First-principles data

r2SCAN+rVV10 predicts that a Zr atom (in C7H10NZr; bonded to N and 6 C, and to 2 O of the surface) of the adsorbed product of the step O-Zr(C5H5)(NMe2)2* → O-Zr(C5H5)(NMeCH2)* + HNMe2 (earlier: ZrCp(NMe2)3 binds at O-H and loses NMe2 as HNMe2) on hydroxylated m-ZrO2(-111) at a bridging OH coverage of 4.5 nm⁻² (coverage 0.75 per nm²) (remark: the product may have lower forms) has a Zr–N bond length of 2.20 Å, a minimum Zr–C bond length of 2.22 Å, a largest bond length d(Zr–C) of 2.58 Å, a shortest Zr–O_surf bond distance of 1.98 Å, a longest Zr–O(surf) bond length of 2.12 Å and a height h above the top non-H atom of the adsorbate-free slab of 1.2 Å.